Calculated properties

crystal; space group; case; theory; remark; result
trigonal ordered Sn0.0625Ge0.5625Si0.375; P3m1; under uniaxial strain of +1% in the [0001] direction; PBE; -; "ΔE vs. the undeformed cell 0.914 meV per atom; axial stress under uniaxial loading (tensile positive) 1.270 GPa"
ordered Sn0.5Ge0.5O; -; two-dimensional crystal, +2.4% uniaxial strain along the shortest lattice vector, other dimensions fixed; PBE; -; "ΔE vs. the undeformed cell 1.747 meV per atom; uniaxial stress (tension positive) 0.772 N/m"
L12 Pd3Fe; Pm-3m; (001) biaxial strain, ε = +2.4%; PET-OMat-S (machine-learned potential); -; "ΔE vs. the undeformed cell 8.376 meV per atom; ⟨σ_∥⟩ (tension positive) 3.615 GPa"
tetragonal Tl5Bi3; I4/mcm; under uniaxial strain of +1.5% in the [100] direction, other dimensions fixed; CHGNet 0.3.0 (machine-learned potential); -; "ΔE vs. the undeformed cell 0.460 meV per atom; axial stress under uniaxial loading (tensile positive) 0.265 GPa"
GeSe; -; sheet, +0.75% biaxial strain in its plane; PBE; -; "ΔE vs. the undeformed cell 0.751 meV per atom; average in-plane stress (tensile positive) 0.366 N/m"
trigonal Mg3Zn3S5Se; P3m1; under uniaxial strain of -2.25% in the [11-20] direction; PET-MAD-S 1.6 (machine-learned potential); -; "ΔE vs. the undeformed cell 2.522 meV per atom; axial stress under uniaxial loading (tensile positive) -1.686 GPa"
LiSbTe2; P-3m1; -2% uniaxial strain along [0001]; r2SCAN; -; "ΔE vs. the undeformed cell 1.247 meV per atom; axial stress under uniaxial loading (tensile positive) -0.827 GPa"
cubic Ba2TiSnO6; Fm-3m; (001) biaxial strain, ε = +0.8%; PET-OMat-S (machine-learned potential); -; "ΔE vs. the undeformed cell 1.450 meV per atom; ⟨σ_∥⟩ (tension positive) 2.091 GPa"
trigonal Ge2Si; P3m1; under uniaxial strain of -2% in the [11-20] direction; GFN1-xTB (tight binding); -; "ΔE vs. the undeformed cell 3.222 meV per atom; axial stress under uniaxial loading (tensile positive) -2.188 GPa"
rhombohedral GeSb2S4; R3m; (0001) biaxial strain, ε = +0.75%; LDA; -; "ΔE vs. the undeformed cell 0.896 meV per atom; ⟨σ_∥⟩ (tension positive) 0.840 GPa"
orthorhombic NaLiFe2F6; Amm2; under uniaxial strain of -0.5% in the [100] direction; SevenNet-l3i5 (machine-learned potential); doubtful: it relaxed to a cell whose proportions differ from the given one's by over 8%; "ΔE vs. the undeformed cell 0.067 meV per atom; axial stress under uniaxial loading (tensile positive) -0.365 GPa"
Sb2Pb2O7; Fd-3m; -2% uniaxial strain along [110]; PET-OMAD-S (machine-learned potential); -; "ΔE vs. the undeformed cell 3.136 meV per atom; axial stress under uniaxial loading (tensile positive) -3.611 GPa"
CaV2As2; P-3m1; +1.5% biaxial strain in the (0001) plane, other dimensions held; SevenNet-0 (machine-learned potential); -; "ΔE vs. the undeformed cell 3.777 meV per atom; ⟨σ_∥⟩ (tension positive) 1.957 GPa"
orthorhombic Ti2TaAl3; Pmmm; (100) biaxial strain, ε = +3%; SevenNet-0 (machine-learned potential); -; "ΔE vs. the undeformed cell 9.758 meV per atom; ⟨σ_∥⟩ (tension positive) 3.300 GPa"
cubic LaPt4In; F-43m; under biaxial strain of +1% in the (001) plane, other dimensions fixed; MACE-MPA-0 (machine-learned potential); -; "ΔE vs. the undeformed cell 3.657 meV per atom; ⟨σ_∥⟩ (tension positive) 2.938 GPa"
orthorhombic Ba4Ti2PtO10; Cmce; under uniaxial strain of +1% in the [010] direction; PBEsol; -; "ΔE vs. the undeformed cell 0.532 meV per atom; axial stress under uniaxial loading (tensile positive) 1.162 GPa"